Simulation summary

- thallium(0001)–antimony trioxide (100) interface: r²SCAN+rVV10 spacing 3.08 Å
- R-3m NaRhO2(0001) on I-42d CuInS2(101): r²SCAN+rVV10 with HSE06 band edges valence offset (film less substrate) -0.373 eV, conduction offset (film less substrate) 1.69 eV
- ruthenium(0001)–magnesium gallate (001) interface: r²SCAN+rVV10 spacing 2.21 Å
- lithium(110) grown on niobium diboride (10-11): r²SCAN+rVV10 work of separation 2.21 J/m², shortest distance across 2.22 Å, contact potential -1.22 eV
- InGaP (In content 93.75%)/InAlAs (In content 56.25%) heterostructure (substrate: InP(110)): HSE06 + spin-orbit coupling electron barrier from the first layer into the second 0.174 eV, hole barrier from the first layer into the second -0.225 eV, calculated first layer's gap 1.35 eV, calculated second layer's gap 1.30 eV
- rhodium(100) grown on Ba4Sb2O(001): r²SCAN+rVV10 shortest distance across 2.77 Å, interface dipole 2.80 eV
- strontium oxide (100) grown on Sr3BiN(100): r²SCAN+rVV10 work of separation 0.803 J/m², shortest distance across 2.49 Å, interface dipole -0.569 eV
- CF on In2Se3-oct: r²SCAN+rVV10 binding energy 11.4 meV/Å², spacing 2.93 Å
- c-BN(100) grown on calcium molybdate (001): r²SCAN+rVV10 work of separation 2.64 J/m², shortest distance across 1.56 Å, interface dipole 3.27 eV
- silver(100) grown on dimolybdenum nitride (001): r²SCAN+rVV10 work of separation 2.60 J/m², shortest distance across 2.32 Å, contact potential 0.631 eV
- barium magnesium niobate (01-11)/AlGaAs2(001) [zincblende (100)] heterojunction, coincidence cell 3: r²SCAN+rVV10 with HSE06 band edges valence offset (film less substrate) -2.74 eV, conduction offset (film less substrate) -0.230 eV
- neodymium oxybromide (001) grown on TaRuSb(100): r²SCAN+rVV10 work of separation 0.481 J/m², shortest distance across 2.65 Å, interface dipole -0.141 eV